non-crystalline In-Ga oxide of metal composition In:Ga = 1:1, Ga atom (neighbours O at 1.79, 1.85 and 1.86 Å; nearest metal In at 2.93 Å; 1.66 Å from the defect) with the most spin in its sphere at an O vacancy (charge +1; the missing O was bonded to 2 In and 1 Ga; nearest metals Ga at 1.7 Å, In at 1.9 Å, In at 2.7 Å, Ga at 3.1 Å and Ga at 3.3 Å) by LAK on r²SCAN geometries (remark: not checked against measurements; a learned potential made the glass; the isotropic part lacks core polarization; this form is never the stable one in HSE06) => isotropic ⁶⁹Ga hyperfine interaction A_iso 1206 MHz, ⁶⁹Ga principal HFCC (smallest in magnitude) 1140 MHz, gallium-69 principal hyperfine parameter A of intermediate magnitude 1143 MHz, gallium-69 principal hyperfine parameter A of largest magnitude 1336 MHz
a-TiO2 with a surface OH coverage of 4.1 per nm², tetrakis(dimethylamido)hafnium adsorbed on a full inhibitor layer of pyridine (bound by pyridine + H* → C5H6N*; 1.4 per nm²), surface cell area 1.46 nm², p = 10 Pa by transition-state theory on r²SCAN+rVV10 (remark: not checked against measurements; one patch of a glass that a learned potential made; the reference layer relaxed to a lower form; with estimated vibrations) => log10(equilibrium coverage) of the molecularly adsorbed species at 250 °C, as a fraction of sites and with reactions neglected -1.6
monoclinic hafnia (P2_1/c, #14), vacancy-N pair (VO–NO), charge 0, spin 1/2, on the O site with 4 Hf at a mean 2.20 Å and the O site with 3 Hf at a mean 2.08 Å, about C1 symmetry, nucleus: Hf with 6 O at 2.03 to 2.23 Å, with the most spin by hybrid DFT (HSE06) (remark: hardly checked against measurements for such a metal; the orbital term is left out, and may be large; the isotropic part lacks core polarization) => Hf-177 isotropic HFCC 177 MHz, ¹⁷⁷Hf anisotropic hyperfine parameter b (A∥ = a + 2b) 13.5 MHz
gas-phase reaction BiH2(iPr) → BiH3 + propene by ωB97M(2)//PBE0-D3(BJ) (remark: not checked against measurements) => ΔH(298 K) of reaction 91.8 kJ mol⁻¹